Simulation summary

rev-vdW-DF2 predicts that the loss of one H atom from adsorbed CH2NH2 to the Co/Si-terminated CoSi(100) surface, leaving CHNH2* and H* (remark: the barrier may be too low, as DFT didn't follow the whole path) has a C-H bond length in the transition state (breaking bond) of 1.62 angstrom, a modulus of the imaginary harmonic frequency of the transition structure on a rigid slab of 590 cm⁻¹, a net adsorbate charge at the transition state from Bader analysis of 0.07 e and an E_ZPE(TS) − E_ZPE(IS) of -0.19 eV.

HISS gives oxygen vacancy near the a-Al2O3/a-InGaZnO4 interface (within non-crystalline InGaZnO4, 2.4 Å from interface no. 1) (remark: one site in one model; the glass itself may hold the carrier; a nearby site is lower; a lower state of another sort isn't counted; a lower structure may be missing; the same calculation in HSE06 missed its lab check) an ε(+2/0) − E_VBM, a-InGaZnO4 of 3.25 eV.

r2SCAN+rVV10 gives BCl3 on clean Rh(111) (coverage 1.01 × 10¹⁴ cm⁻², molecular state) (remark: at best metastable, as a reacted form is lower in r2SCAN+rVV10) a shortest bond from adsorbate Cl to surface Rh of 2.54 angstrom, a shortest bond from adsorbate B to surface Rh of 2.02 angstrom and a largest change in B-Cl bond length on adsorption of 0.146 angstrom.

r²SCAN predicts that an O atom (bonded to 3 Ga; 3.50 Å from the defect) at interstitial H (charge +1; as a hydroxyl; nearest metals Ga at 2.4 Å, In at 2.7 Å, In at 2.8 Å, Ga at 3.1 Å and Ga at 3.3 Å) in amorphous InGaO_x (In/Ga = 1/1) (remark: such values missed their lab check; a learned potential made the glass) has a NQCC C_Q for ¹⁷O of 5.94 MHz and an electric field gradient asymmetry parameter of 0.22.

a collision-limit estimate on ωB97M(2)//PBE0-D3(BJ) gives the gas-phase reaction AgCl(NH3) → AgCl + NH3 (remark: not checked against measurements) an upper limit of log10 k∞ (k∞ in s⁻¹) at 200 °C of 2.9, an upper limit of log10 k∞ (k∞ in s⁻¹) at 300 °C of 5.4 and an upper limit of log10 k∞ (k∞ in s⁻¹) at 400 °C of 7.1.

RPBE//rev-vdW-DF2 predicts that CHC adlayer on the Hf/N-terminated HfN(100) surface (slab area 1.03 × 10⁻¹⁴ cm² per cell) (remark: not checked against measurements) has an adlayer formation energy per adsorbate at 2.9/nm², with gaseous CH4 and H2 as reference states of 3.65 eV, an adlayer formation energy per adsorbate at 4.9/nm², with gaseous CH4 and H2 as reference states of 3.77 eV, an adlayer formation energy per adsorbate at 5.8/nm², with gaseous CH4 and H2 as reference states of 3.81 eV and an adlayer formation energy per adsorbate at 6.8/nm², with gaseous CH4 and H2 as reference states of 3.86 eV.

r2SCAN on r2SCAN+rVV10 geometries predicts that a surface Ru atom (bonded to 9 Ru; level with the surface's top heavy atom; one of 16 alike) of uncovered (0001) face of ruthenium has a ground-state partial charge on Ru from Bader analysis of -0.06 e and a q_Bader(Ru) with the core hole (hole charge included) of -0.32 e.

transition-state theory on HSE06-D3(BJ)//r2SCAN+rVV10 predicts that the reaction [C2H3O2]* + MoO2Br2 → Br* + [C2H3O2]MoO2Br* at a full inhibitor layer of acetic acid (bound by AcOH + OH* → C2H3O2* + H2O; 5.4 per nm²) on a-Al2O3 with a surface OH coverage of 7.2 per nm² (in-plane cell area 1.11 nm², pressure of the gas 10 Pa) (remark: not checked against measurements; a chelated product may be lower; from a constrained structure, not a true saddle; includes a rearrangement of the surface; one patch of a glass that a learned potential made; other bonds change too; the product can fall back, so it assumes a further step that takes 1 s; the reference layer relaxed to a lower form; the slab has a lower form; with estimated vibrations) has a log10 of the site-normalised net rate (s⁻¹) at 250 °C, parallel reactions not considered of -16.0, a log10 of the site-normalised net rate (s⁻¹) at 400 °C, parallel reactions not considered of -15.5 and a log10 of the site-normalised net rate (s⁻¹) at 550 °C, parallel reactions not considered of -15.2.

r2SCAN+rVV10//rev-vdW-DF2 gives the surface reaction Al(CH3CH(CH2)CH3)(acac)(ads) → Al(CH3CH(CH2)CH3)(ads) + acac(ads) on NiAl(110) with Al/Ni termination (acac: acetylacetonate) (remark: the same calculation in rev-vdW-DF2 missed its lab check; DFT didn't follow the whole path) a reaction barrier measured from the adsorbed reactant of 1.11 eV.

transition-state theory on rev-vdW-DF2//r2SCAN+rVV10 predicts that the reaction O-[C4H12NSi]* + HfCl4 → O-HfCl3* + [C4H12NSi]Cl at a full inhibitor layer of bis(dimethylamino)dimethylsilane (bound by SiMe2(NMe2)2 + H* → SiC4H12N* + C2H7N; 2.0 per nm²), less one molecule per cell, on β-Si3N4(0001) with 6.0 OH/nm² and 6.0 NH/nm² (in-plane cell area 1.50 nm², pressure of the gas 10 Pa) (remark: not checked against measurements; the slab has a lower form; with estimated vibrations) has a log10 of the rate constant from the adsorbed state in s⁻¹ at 250 °C of -21.6.

HSE06 + transition-state theory with a kT/h prefactor gives threefold-coordinated Si atom bonded to two N and one O, close to the Si2N2O/Si(001) interface (3.4 Å into the amorphous Si2N2O from interface 2, total charge +1, reaction: Si-H + H on an anion → bare Si + H2) (remark: one path at one site in one model; the bonds that change differ from those named; the reactants have a lower arrangement; not checked against measurements) a base-10 logarithm of the zero-point-corrected forward rate in s⁻¹ at 125 °C of 8.6 and a base-10 logarithm of the zero-point-corrected forward rate in s⁻¹ at 400 °C of 10.6.

RPBE-D3//r2SCAN+rVV10 predicts that the B2H6 adsorption complex on OH-covered amorphous HfO2, with 6.7 OH groups/nm² (coverage 0.84 × 10¹⁴ cm⁻², molecular state) (remark: not checked against measurements; one small patch, and a learned potential made the glass) has a ΔE_ads (negative means binding) of -0.56 eV.

r2SCAN+rVV10 gives a freestanding (110)-oriented Hf0.5Zr0.5O2 thin film 8 cation layers thick, cut from the ferroelectric orthorhombic Pca2_1 phase (c-axis polarization, alternating hafnium and zirconium planes, HF uptake of 1 per 37 Å² per side) (remark: not checked against measurements) a γ_surf (mean of both faces, relative to the crystal and free HF at 0 K) of 0.71 J/m2, a total energy referenced to the bulk monoclinic (P21/c) crystal and isolated HF molecules at T = 0 K of 244.6 meV per cation, a bulk energy difference ΔE, parent phase minus monoclinic (P21/c) phase of 39.3 meV per cation and an average adsorption energy E_ads per HF molecule, referenced to the clean slab (negative if favourable) of -2.868 eV.

r2SCAN-D4//ωB97X-D3(BJ) predicts that the gas-phase silylation Pt(acac)2 + SiH4 → Pt(SiH3)(acac) + Hacac (Hacac: acetylacetone (enol), acac: acetylacetonate) (remark: not checked against measurements; a far lower saddle may exist) has a 298 K enthalpy of the transition structure for elementary step 1 of 2 on the singlet PES relative to infinitely separated reactants of 101.8 kJ mol⁻¹.

rev-vdW-DF2 gives Pt_6 on graphene (lowest-energy isomer identified, without surface reaction) (remark: the same calculation in r2SCAN+rVV10 missed its lab check) an island binding energy per atom with respect to well-separated adatoms (> 0 if bound) of 1.83 eV, an adatom detachment energy (one atom, final state an isolated adatom) of 2.71 eV, a formation energy per atom relative to the bulk metal of 2.21 eV, an energy to split into supported clusters of 4 and 2 atoms of 3.91 eV and an energy to split into supported clusters of 3 and 3 atoms of 3.40 eV.

r2SCAN+rVV10 predicts that the reaction O-H* + Si2Cl6 → O-Si(SiCl3)Cl2* + HCl (first ligand exchange; SiCl3 = trichlorosilyl) on hydroxylated bixbyite In2O3(111) surface with a bridging OH density of 3.4 nm⁻² (slab model with a 1.78 nm² lateral cell) (remark: other bonds change too) has a difference in zero-point energy between the transition state and the adsorbed state of -0.07 eV, a ZPE correction to the apparent activation barrier, measured from the separated reactants of 0.00 eV and a change in zero-point energy from the separated reactants to the separated products of -0.10 eV.

r2SCAN+rVV10 gives the reaction [C2H3O2]* + Mo(C6H6)2 → [C2H3O2]Mo(C6H6)* + C6H6 at a full inhibitor layer of acetic acid (bound by AcOH → C2H3O2* + ½ H2; 7.4 per nm²), less one molecule per cell, on clean (110) facet of W (1.48 nm² of surface per supercell) (remark: not checked against measurements; a structure isn't fully relaxed) an overall reaction energy, separated reactants to separated products of 2.15 eV.

a collision-limit estimate on PBE0-D3(BJ) predicts that the gas-phase reaction AsH2(iPr) → AsH2 + iPr (remark: not checked against measurements) has an upper limit of log10 k∞ (k∞ in s⁻¹) at 200 °C of -7.0, an upper limit of log10 k∞ (k∞ in s⁻¹) at 300 °C of -2.5 and an upper limit of log10 k∞ (k∞ in s⁻¹) at 400 °C of 0.6.

r2SCAN-D4//PBE0-D3(BJ) gives the gas-phase reaction InMe2(NEtMe) → InHMe2 + MeN=CHMe (remark: not checked against measurements) a ΔH‡ (298 K), one step of 113.6 kJ mol⁻¹.

PBE0-D3(BJ)//ωB97X-D3(BJ) predicts that gaseous ZnEt2(PMe3) (name: diethyl(trimethylphosphine)zinc) (remark: not checked against measurements; the ion is at best metastable) has a negative-ion vertical detachment energy (ion made up of loosely held fragments) of 0.35 eV.

LAK with a full core hole on r2SCAN geometries gives an O atom (neighbours Ga at 1.87 Å (which has 4 O), Zn at 1.88 Å (3 O), Zn at 1.91 Å (4 O); 2.86 Å from the defect) at an O vacancy (charge +2; the missing O was bonded to 2 In and 2 Zn; nearest metals In at 2.4 Å, Zn at 2.5 Å, Zn at 2.5 Å, In at 2.7 Å and Zn at 3.0 Å) in amorphous InGaZnO_x (In/Ga/Zn molar ratio 5/1/3) (remark: such values missed their lab check; a learned potential made the glass) a ΔE_onset (O K-edge XAS, relative to the same atom without the defect) of -0.23 eV and an O K-edge NEXAFS centroid shift referenced to the same atom without the defect of -0.01 eV.

r²SCAN gives an H atom (neighbours Zn at 1.86 Å (which has 3 O), In at 2.09 Å (5 O); nearest O at 2.67 and 2.71 Å; H at 0.930 Å) at an O vacancy holding two H (charge +1; as H2; the missing O was bonded to 2 In, 1 Ga and 1 Zn; nearest metals Zn at 2.3 Å, In at 2.3 Å, In at 2.5 Å, Ga at 2.5 Å and In at 3.3 Å) in amorphous InGaZnO_x (In/Ga/Zn molar ratio 1/2/1) (remark: not checked against measurements; a learned potential made the glass; this form is never the stable one in HSE06) an isotropic hyperfine coupling a_iso(¹H) of 223 MHz, a principal ¹H hyperfine coupling constant of least magnitude of 210 MHz, a ¹H hyperfine interaction along the principal axis of second-strongest coupling of 215 MHz and a ¹H A-tensor principal value (largest by absolute value) of 244 MHz.

scalar-relativistic r2SCAN predicts that an isolated neutral Ca–Sr atom pair (lowest state found, a positive value means Sr is the positive end of the dipole) has a dipole moment at a separation of 0.6 Å of 1.79 D, a dipole moment at a separation of 0.7 Å of 1.29 D, a dipole moment at a separation of 0.8 Å of 1.16 D, a dipole moment at a separation of 0.9 Å of 1.18 D, a dipole moment at a separation of 1 Å of 0.80 D and a dipole moment at a separation of 1.1 Å of 0.20 D.

RPBE on rescaled r2SCAN geometries gives a neutral B monovacancy in TaB2 (tantalum diboride) in P6/mmm (reference state for the removed atom: pure B) (remark: not checked against measurements; the real crystal is probably full of vacancies, unlike this ideal one) a formation energy of -0.53 eV.